formula & symmetry & case & method & remark & result \\
\hline
BaInSb & P3m1, #156 & - & DFT (PBEsol) & - & single-crystal elastic constant C13 26.30 GPa; single-crystal elastic constant C33 33.78 GPa; single-crystal elastic constant C44 27.50 GPa; isotropic Poisson ratio (VRH) 0.298; isotropic aggregate VP 3.001 km/s; transverse elastic wave velocity in the polycrystal 1.609 km/s \\
Ge4AsP3Se4 & P1, #1 & - & r2SCAN+D3(BJ) & - & volume per atom 23.9 Å³ per atom \\
Cu2HgGeSe2Te2 & Fmm2 & - & hybrid DFT (HSE06) & without LO-TO splitting & highest optical phonon frequency at Γ 257 cm-1 \\
MgZrPdAg & F-43m & - & DFT (r2SCAN) & - & intrinsic resistivity at 300 K 38.8 μΩ cm \\
Mo4ZnGeC2 & P-6m2, #187 & - & DFT (PBEsol) & - & ΔHf -0.12 eV/atom \\
Ba2Se3 & P-1, #2 & - & DFT (PBEsol) & - & ΔHf -1.64 eV/atom \\
Bi3Sb2Te & P-3m1, #164 & - & SCAN & - & ΔHf 0.01 eV/atom \\
CsRb4I4Cl & Immm, #71 & - & DFT (r2SCAN) & - & volume per atom 49.0 Å³ per atom \\
Nb3Au & Pm-3n & +1.5% biaxial strain in the (111) plane & DFT (PBEsol) & - & lowest ω_opt(Γ) (< 0 if imaginary) 79.44 cm-1 \\
Cd3WN4 & I-42m, #121 & - & hybrid DFT (HSE06) & - & calculated minimum direct energy gap 2.879 eV \\
ZrSi2CGe2 & Imm2, #44 & -3% isotropic strain within the (100) plane & PET-OMat-S (machine-learned potential) & - & lowest ω_opt(Γ) (< 0 if imaginary) 50.77 cm-1 \\
BaFeAsO6 & P312 & on the lattice of BaRuAsO6 & PBEsol+U & - & largest single-site spin moment (m_max) 3.019 Bohr magnetons \\
Si6CSn2Ge3 & C2 & - & SevenNet-0 (machine-learned potential) & without LO-TO splitting & highest optical phonon frequency at Γ 571 cm-1 \\
Sc3InN4 & I4/mmm & - & DFT (r2SCAN) & - & lowest ω_opt(Γ) (< 0 if imaginary) 175.9 cm-1; average lattice thermal conductivity at 300 K 17.63 W/m-K; lattice thermal conductivity perpendicular to the c axis at 300 K 18.45 W/m-K; κph ∥ c at 300 K 15.99 W/m-K; average lattice thermal conductivity of the isotopically pure crystal at 300 K 17.65 W/m-K \\
ordered Ta0.5Nb0.5Co3 & Fm-3m, #225 & - & vdW-DF-cx & without LO-TO splitting & highest optical phonon frequency at Γ 286 cm-1 \\
LaCd2 & P6/mmm, #191 & - & DFT (LDA) & - & DOS within ~0.4 eV of EF 0.642 states/eV per atom \\